Compound & Symmetry & Functional & Remark & Result \\
\hline
Pt$_7$Cu$_2$ intermetallic & #162 & r²SCAN & metallic, and in good metals electrons carry most of the heat & Pugh's ratio B/G 3.10; longitudinal acoustic velocity 4.34 km s⁻¹; shear wave velocity 2.06 km s⁻¹; Debye-averaged speed of sound 2.32 km s⁻¹; characteristic Debye temperature Θ 282 K; minimum phonon thermal conductivity 0.79 W/(m K) \\
YCo3GeB & P6/mmm & r²SCAN & - & ρ × λ (worst axis) 42.2 ×10⁻¹⁶ Ω m² \\